Simulation summary

When Fr2AgAsCl6 in Fm-3m is calculated with MS-B86bl, the volume is 30.9 Å³/atom.
When CaLaRh₂ intermetallic in No. 123 is calculated with r2SCAN meta-GGA, the Drude plasma energy (mean over directions) is 5.096 eV, the Drude plasma energy (in the basal plane) is 5.004 eV, the Drude plasma energy (along c) is 5.274 eV, the resistivity times mean free path, ρλ (mean over directions) is 12.31 10⁻¹⁶ Ω m², the resistivity times mean free path, ρλ (in the basal plane) is 11.90 10⁻¹⁶ Ω m² and the resistivity times mean free path, ρλ (along c) is 13.23 10⁻¹⁶ Ω m².